Computed values

[r²SCAN+rVV10] monolayer PbSnSSe in the SnS structure (Sn, S above, Pb, Se below), in a form with no polar shift, on the polar form's lattice (remark: not checked against measurements): energy relative to the polar form = 105.54 meV per 4-atom cell
[PBEsol] 2D Sn2STe (SnS prototype), top Sn+S, bottom Sn+Te, in a form with no polar shift, on the polar form's lattice (remark: not checked against measurements): energy relative to the polar form = 102.32 meV per 4-atom cell